DFT results

formula, case, functional, remark, result
chlorine-on-oxygen substitutional defect in InGaZnO4 (amorphous), "O site originally coordinated by Ga (1.86 Å), Zn (1.97 Å) and In (2.21 Å)", r²SCAN, a learned potential made the glass; not checked against measurements; one site in one model; one of its charges may have a lower form; includes a lasting rearrangement of the glass; in a larger cell the conduction band may take its electrons, transition level below conduction band (+1/-1) -0.84 eV
N(CH3)2* → CH3NCH2* + H* on Si-precovered Co/Si-terminated CoSi(100) (12.8 Si/nm²), surface cell area 1.17 nm², harmonic transition-state theory on rev-vdW-DF2, "this method missed its lab check on clean surfaces' barriers; the surface itself rearranges; the barrier may be too high, as the path starts above the reactants' lowest state", "log10 of the backward rate constant in s⁻¹ (300 °C, per site at unit coverages) 1.6"
RuCl2(CO)3(ads) on Si-precovered Ru(0001) with an Si areal density of 11.8 × 10^14 cm⁻², surface cell area 1.02 nm², RPBE//rev-vdW-DF2, the same calculation in rev-vdW-DF2 missed its lab check on clean surfaces; the surface itself rearranges; an adsorbed state may be short-lived; it may split as it lands; the layer has a lower arrangement that the search missed, adsorption energy (negative if bound) -1.92 eV; change in adsorption energy from the clean surface (positive if weaker) 0.78 eV
HF2⁻ attack on a WO2(OH)-OWO2OH cluster representing WO3 with W–O bond rupture in aqueous medium, "3 additional explicit waters, etchant concentration 1 mol/L, via initial coordination of the entering group to the metal", LC-ωPBE-D3(BJ)/SMD//B3LYP-D4, "this method missed its lab check; includes the metal's uptake of water; the metal may hold too few waters; forms with a further bridge, which can be much lower, were left out", Gibbs energy of the product complex relative to the separated reactants (25 °C) -80.2 kJ/mol